Simulation summary

At the DFT-r2SCAN level, a Cr(i) center in magnesium aluminium oxide spinel (remark: a lower state may be missing) shows a local magnetic moment on the Cr atom in charge state +4, within its PAW sphere of 1.88 μB, a local magnetic moment on the Cr atom in charge state +3, within its PAW sphere of 2.61 μB, a local magnetic moment on the Cr atom in charge state +2, within its PAW sphere of 3.33 μB, a local magnetic moment on the Cr atom in charge state +1, within its PAW sphere of 3.83 μB, a local magnetic moment on the Cr atom in charge state 0, within its PAW sphere of 3.10 μB and a local magnetic moment on the Cr atom in charge state -1, within its PAW sphere of 2.49 μB. At the DFT-r2SCAN level, a Cr(Nb) center in ferroelectric lithium metaniobate shows a local magnetic moment on the Cr atom in charge state -2, within its PAW sphere of 2.57 μB.